| Crystal | System | Method | Remark | Average length of the bonds undergoing the stretching vibration [Å] |
|---|---|---|---|---|
| (101)-oriented alpha-cristobalite SiO2 with 4.9 Q3 Si-OH surface sites per nm² | band of the O-H stretch of hydrogen-bonded OH bonded to Si (the lower in wavenumber of 2 such; one mode per cell) at the reacting site after the step O-Hf(C5H5)(NMe2)2* → O-HfH(C5H5)(NMe2)* + MeN=CH2 (earlier: HfCp(NMe2)3 binds at O-H and loses NMe2 as HNMe2), 1.6 nm² cell | rev-vdW-DF2 | the product may have lower forms | 0.986 |